Al2CO [I-42d] by r2SCAN => computed band gap 2.3 eV
NiCu6Sn [P63/mmc] by r2SCAN => volume 13 Å³/atom